With HISS, we obtain for an interstitial C defect in the near-interface region of a SiO₂/4H-SiC(11̄00) stack (0.9 Å into the 4H-SiC from interface 1, bonded to 3 C at charge +2, bonded to 3 C + 1 Si at charge -4) (remark: one site in one model; a metastable level in HSE06; includes a wider rearrangement of the stack; the defect moves or rebonds away from this site; not converged with the cell's size; an unsure charge correction; the same calculation in HSE06 missed its lab check) an ε(-1/-2) − E_VBM, 4H-SiC of 1.90 eV.